First-principles data

* AcCuCl4 (I4_1/a, no. 88): an optimally tuned hybrid (PBE-based, with a spin-orbit correction) offset of the lowest direct gap above the band gap, calculated with the optimally tuned hybrid 0.07 eV
* RbBiHf2O6 (R3): an optimally tuned hybrid (PBE-based, with a spin-orbit correction) offset of the lowest direct gap above the band gap, calculated with the optimally tuned hybrid 0.19 eV
* MgPo (P6_3mc, no. 186): an optimally tuned hybrid (PBE-based, with a spin-orbit correction) offset of the lowest direct gap above the band gap, calculated with the optimally tuned hybrid 0.00 eV
* KCuMoS4 (I-4, no. 82): an optimally tuned hybrid (PBE-based, with a spin-orbit correction) offset of the lowest direct gap above the band gap, calculated with the optimally tuned hybrid 0.56 eV
* CaF2·5H2O (P1, no. 1): an optimally tuned hybrid (PBE-based) offset of the lowest direct gap above the band gap, calculated with the optimally tuned hybrid 0.05 eV, tuned percentage of short-range HF exchange 44.6 %, Wannier spread Ω of the orbital used for tuning 0.91 Å²
* tetragonal BaCu2S2: an optimally tuned hybrid (PBE-based, with a spin-orbit correction) offset of the lowest direct gap above the band gap, calculated with the optimally tuned hybrid 0.00 eV
* vacancy-ordered double perovskite Rb2PdCl6 (Fm-3m, no. 225): an optimally tuned hybrid (PBE-based, with a spin-orbit correction) offset of the lowest direct gap above the band gap, calculated with the optimally tuned hybrid 0.05 eV
* tetragonal BiOBr (P4/nmm, no. 129): an optimally tuned hybrid (PBE-based, with a spin-orbit correction) offset of the lowest direct gap above the band gap, calculated with the optimally tuned hybrid 0.24 eV
* orpiment (As2S3): an optimally tuned hybrid (PBE-based, with a spin-orbit correction) offset of the lowest direct gap above the band gap, calculated with the optimally tuned hybrid 0.25 eV
* CsBF4 (P6_3mc, no. 186): an optimally tuned hybrid (PBE-based, with a spin-orbit correction) offset of the lowest direct gap above the band gap, calculated with the optimally tuned hybrid 0.00 eV
* K2NiF4-type Rb2MgF4: an optimally tuned hybrid (PBE-based, with a spin-orbit correction) offset of the lowest direct gap above the band gap, calculated with the optimally tuned hybrid 0.10 eV
* Tl2ThF6 (P-62m, no. 189): an optimally tuned hybrid (PBE-based, with a spin-orbit correction) offset of the lowest direct gap above the band gap, calculated with the optimally tuned hybrid 0.00 eV